DFT results

formula  system  theory  remark  energy of the segregated solute minus that of the solute on a substitutional site in bulk Ru [eV]
interfacial Mn in the Ru(0001)/Ti-TiN(111) coincidence interface (Ti-terminated TiN)  solute on an Ru site, 1.2 Å from the interface, 1.01 nm²/solute, 16:13 matched surface cells, rotated 13.9°, TiN strained by 0.3%/0.3%  r2SCAN  not checked against measurements; an idealized interface, with no sites tried inside the TiN  -0.06
Ti at the [1-210](20-21) STGB in hcp Ru (tilt axis [1-210], boundary plane (20-21))  on a Ru site at a distance of 2.4 Å from the grain boundary plane, 1 solute atom per 0.72 nm² of boundary  r2SCAN  this method missed its lab check  -0.02
P at the coincidence boundary between Ru (0001) and 3C-SiC (111) terminated by Si  solute on an Ru site, 1.2 Å from the interface, 0.76 nm²/solute, 4:3 matched surface cells, rotated 30°, SiC strained by 1.4%/1.4%  r2SCAN  not checked against measurements; an idealized interface, with no sites tried inside the SiC  -0.89